Computed values

LAK on r2SCAN geometries predicts that an In atom (with a share of the trapped electrons; neighbours O at 2.15, 2.18 and 2.36 Å; H at 1.99 Å; nearest metal Zn at 2.87 Å; 1.85 Å from the defect) at an O vacancy holding one H (charge -1; as H on metal; the missing O was bonded to 3 In and 1 Zn; nearest metals In at 1.8 Å, In at 2.0 Å, Zn at 2.1 Å, In at 3.2 Å and In at 3.4 Å) in amorphous oxide of In and Zn in the atomic ratio 2:1 (remark: such values missed their lab check, which had only other elements; a learned potential made the glass; it may ionize in a larger cell; metals trap two of the electrons, and in HSE06 such forms are almost never as stable as charge +1; includes a lasting rearrangement of the glass; the sign means little, as η is near 1) has a quadrupole coupling C_Q of ¹¹⁵In of -194 MHz and a field-gradient asymmetry η of 0.79.